Computed values

Calculations on interstitial oxygen in the subsurface region of stepped Rh(211) (the most weakly bound atom of an adsorbed layer of 5.6 O atoms/nm² (4 per cell), with the others left on the surface, most stable site up to 2.15 Å deep) with rev-vdW-DF2 yield a vibrational frequency of O in the fixed host (lowest of three modes) of 494 cm⁻¹, a vibrational frequency of O in the fixed host (middle of three modes) of 534 cm⁻¹ and a vibrational frequency of O in the fixed host (highest of three modes) of 588 cm⁻¹. With rev-vdW-DF2, we obtain for the transition state for O diffusion into Al/Ni-terminated NiAl(110) (the most weakly bound atom of an adsorbed layer of 5.7 O atoms/nm² (4 per cell), with the others left on the surface, between its most stable site on the surface and that up to 2.15 Å deep) (remark: the saddle leads to a state with another adatom moved) a vibrational frequency of O in the fixed host (lower of two modes across the path) of 431 cm⁻¹ and a vibrational frequency of O in the fixed host (higher of two modes across the path) of 641 cm⁻¹. With rev-vdW-DF2, we obtain for O adatoms on the stepped Ir(211) surface (1.4 O atoms/nm², most stable site) a vibrational frequency of O in the fixed host (lowest of three modes) of 157 cm⁻¹, a vibrational frequency of O in the fixed host (middle of three modes) of 439 cm⁻¹ and a vibrational frequency of O in the fixed host (highest of three modes) of 553 cm⁻¹.